When L12 TiPt3 (Pm-3m) (+1% uniaxial strain along [001], other dimensions held) is calculated with HSE06, the calculated band gap is 0.0 eV.